Computed values

H at the Σ9 (221)[11̄0] symmetric tilt grain boundary in bcc Mo, boundary loaded with 1.12 solute atoms per nm² by DFT (r2SCAN) (remark: this method missed its lab check) → segregation energy from its most stable site in bulk Mo (negative if bound) (most stable site) -0.89 eV